First-principles data

PET-MAD-S 1.6 (machine-learned potential) run on Pd4AgAuSn2 (space group P4/mmm), 1 + 1 superlattice finished: atomic volume = 17.0 Å³ per atom
HSE06 run on Au1 Fe1 Y2 (space group P4/mmm, #123) (remark: doubtful) finished: largest on-site spin moment = 2.729 Bohr magnetons
PBEsol run on Ag1 Cu1 Pd3 Sb1 (space group Pmmm, #47), 1/1 superlattice finished: incompressibility = 160 GPa
PBEsol run on Ag1 Cs1 F5 K1 (space group Pmmm, #47), 3/3 superlattice finished: density of states within about 0.4 eV of the Fermi energy = 0.441 states/eV per atom
vdW-DF-C09 run on Cu1 Hg2 La1 (space group Cmcm, #63) (remark: doubtful: it includes the strain energy of another functional's geometry) finished: enthalpy of formation = -0.36 eV per atom
r2SCAN run on N1 O1 Ti2 (space group P4/mmm, #123) finished: density of states within about 0.4 eV of the Fermi energy = 0.542 states/eV per atom
mBEEF run on Cr3 Fe3 N2 (space group P321, #150), 1/1 superlattice (remark: doubtful: it includes the strain energy of another functional's geometry) finished: enthalpy of formation = 0.09 eV per atom
PET-MAD-S 1.6 (machine-learned potential) run on Bi1 Sb1 Se2 Te2 (space group C2/m, #12), 2/2 superlattice finished: atomic volume = 34.4 Å³ per atom